DFT results

Within HSE, Zn at the Li position in β-lithium orthophosphate (Wyckoff 4b, (x, y, z) = (0.25, 0.33, 0.5)) is found to have a (1−/1+) charge transition level above the VBM of 6.16 eV and a (1−/1+) charge transition level below the CBM of 1.85 eV.